Compound, Symmetry, System, Method, Result
Ba1 Pb3 (0001) surface, "R-3m, rhombohedral", 14.3 Å film, DFT-LDA, density of states within about 0.2 eV of the Fermi level 0.510 states/eV per atom
As2 Mg1 Sn2, -, "(11-20)-oriented slab, about 8 Å thick (on the ordered crystal's own axes)", r2SCAN meta-GGA, electron affinity 4.52 eV